First-principles data

- MnAl12 in Im-3, Co substituting for Mn, 1 in 4: DFT-HSE06 energy of substitution -1.03 eV
- Hf8AgAu7In8 in P-4m2, far pair: DFT-r2SCAN binding energy E_b of the defect pair (negative for attraction) -0.003 eV
- orthorhombic Zr₂Ge₃SiN₈ in Imm2, #44, neutral V_Zr center, 28-atom host supercell, chemical potentials taken from the elemental phases: vdW-DF3-opt2 (remark: doubtful: it includes the strain energy of another functional's geometry) ΔE_f 9.83 eV
- Y₃Pt₂Ni, (110) slab, t_film ≈ 12 Å, surface ∥ parent {110}_cubic: DFT-HSE06 electron work function 3.20 eV
- tetragonal zircon BiVO₄, W_V center, 1/6 substitution: HLE17 calculated max. energy gap near E_F 2.417 eV, calculated HOMO-LUMO gap 0.000 eV
- cubic SrCaSi(110) surface in F-43m, #216, film 10.4 angstroms in thickness: GW (G0W0@r²SCAN) calculated energy gap 1.08 eV
- hexagonal CaPd₁₂ in P6/mmm, #191: PET-OMAD-S (machine-learned potential) bulk modulus B 163 GPa
- tetragonal LaSnSe in P4/nmm, #129: DFT-HSE06 near-Fermi-level density of states (DOS, window half-width ≈ 0.2 eV) 0.372 states/eV per atom
- rhombohedral ZrHgS₂(11-20) surface in R-3m, #166, film 3.6 angstroms in thickness: BLYP (remark: doubtful: it includes the strain energy of another functional's geometry) surface energy σ 0.32 J/m^2
- CoCuSn2 in P-6m2, neutral Sn vacancy (next to 6 Co), 32-atom cell: DFT-r2SCAN near-Fermi-level density of states (DOS, window half-width ≈ 0.4 eV) 0.683 states/eV per atom
- monoclinic Sr₆GeN₂(010) surface in C2/m, #12, film 7.9 angstroms in thickness: DFT-r2SCAN near-Fermi-level density of states (DOS, window half-width ≈ 0.2 eV) 0.529 states/eV per atom
- cinnabar (HgS) in P3221, Cr substituting for Hg, 1 in 12: rVV10 energy of substitution 0.03 eV
- orthorhombic Mg₅SSe₄ in Immm, #71: r²SCAN+D3(BJ) direction-averaged hole mass m_h (harmonic mean) 0.599 mₑ
- cubic Sr₃Ru₄Sn₄ in I-43m, #217, Pb_Sn center, x_Pb = 12.5%: MS-PBEl near-Fermi-level density of states (DOS, window half-width ≈ 0.4 eV) 0.677 states/eV per atom
- orthorhombic CaMg₄Rh in Pmma, #51, Cd_Mg center (6-fold site), 1/16 substitution: DFT-PBEsol near-Fermi-level density of states (DOS, window half-width ≈ 0.4 eV) 0.528 states/eV per atom
- tetragonal Zn₄STe₃ in I-42m, #121: DFT-r2SCAN direction-averaged hole mass m_h (harmonic mean) 0.267 mₑ
- orthorhombic BaYNO(100) surface in Pca2₁, #29, film 10.7 angstroms in thickness: DFT-HSE06 surface energy σ 0.83 J/m^2
- Mg2Pt9Ga in P4/mmm, neutral Pt vacancy (site 2 of 4), 24-atom cell: DFT-PBEsol near-Fermi-level density of states (DOS, window half-width ≈ 0.4 eV) 0.687 states/eV per atom
- trigonal VBr₂ in P-3m1, #164, neutral Heᵢ center, 27-atom supercell, V-rich conditions: r²SCAN+D3(BJ) (remark: not the ground state) ΔE_f 0.37 eV
- orthorhombic Ta₂W₃C₅ in Amm2, #38, neutral V_W center (site 2 of 2), simulation box of 30 atoms: BLYP near-Fermi-level density of states (DOS, window half-width ≈ 0.4 eV) 0.439 states/eV per atom
- ThCr2Si2-type BaRu₂As₂(101) surface, film 7.8 angstroms in thickness: r²SCAN+rVV10 (remark: doubtful: it includes the strain energy of another functional's geometry) surface energy σ 1.53 J/m^2
- trigonal Hf₂ZrC₂N(11-20) surface in P3m1, #156, film 4.9 angstroms in thickness: DFT (LDA) near-Fermi-level density of states (DOS, window half-width ≈ 0.2 eV) 0.459 states/eV per atom
- YInI6 in C2, sheet, 3 layers: HISS EA 4.47 eV
- tetragonal Mn₄CoNiAl₂ in P-4m2, #115: PET-OMat-S (machine-learned potential) volume 11.9 A^3/atom